Computed values

When a two-dimensional structure of ordered W$_{0.5}$Mo$_{0.5}$Se$_{2}$ in Pmma (3 layers) is calculated with PBE+D3(BJ), the ionization energy is 4.91 eV.
When a GaAl$_{2}$As$_{3}$(11$\bar{2}$0) slab in P3m1 (4.0 Å film) is calculated with r2SCAN, the ionization energy is 5.78 eV.
We ran optB86b-vdW on a two-dimensional structure of SrBiS$_{2}$F and found that its ionization energy is 5.35 eV.
We ran PBE on Hf substituting for Sn in a sheet of TiSn2S6 (1 in 6) (remark: doubtful: the cells may differ in a second way, such as a distortion that only some of them made, so their differences needn't come from the stated change) and found that its ionization energy is 6.52 eV.
When a two-dimensional structure of Hf$_{2}$ZrS$_{6}$ in C2/m (2 layers) is calculated with LDA, the ionization energy is 6.50 eV.
When an ordered Sn$_{0.5}$Si$_{0.5}$C(11$\bar{2}$0) slab in P6$_{3}$mc (5.0 Å film) is calculated with RPBE, the ionization energy is 4.44 eV.
When the (11-20) surface of ZnSiN2 in R3m (6.1 Å film) is calculated with HSE06@PBE, the ionization energy is 6.65 eV.
When a wurtzite gallium arsenide(10$\bar{1}$0) slab (10.3 Å film) is calculated with HSE06@PBE, the ionization energy is 5.25 eV. Experimentally, GaAs (F-43m) has an ionisation energy of 5.5 eV (photoemission threshold).
We ran HSE06 on an ordered Cd$_{0.5}$Hg$_{0.5}$Te(110) slab in Pmc2$_{1}$ (4.0 Å film) and found that its ionization energy is 5.64 eV.
We ran LDA on the (100) surface of α-KHF2 in I4/mcm (11.2 Å film) and found that its ionization energy is 8.55 eV.
We ran HSE06@PBE on a CdZn$_{2}$S$_{3}$(100) slab in I$\bar{4}$m2 (5.9 Å film) and found that its ionization energy is 6.62 eV.
When a two-dimensional structure of MoSSe is calculated with LDA (remark: doubtful), the ionization energy is 5.54 eV.
When a two-dimensional structure of SnSSe in Cm (1 layer) is calculated with PBE+D3(BJ) (remark: doubtful), the ionization energy is 6.12 eV.
When the (110) surface of LiZnN in F-43m (10.4 Å film) is calculated with MS2, the ionization energy is 3.76 eV.
When a two-dimensional structure of PbCdBr$_{4}$ in P2/m (2 layers) is calculated with rev-vdW-DF2, the ionization energy is 6.93 eV.
We ran HSE06@PBE on a zinc-blende gallium antimonide(110) slab (4.3 Å film) and found that its ionization energy is 5.11 eV. Experiment gives the (110) surface of GaSb (F-43m) an ionisation energy of 4.79 eV (single crystal, (110) face, 1x1 surface).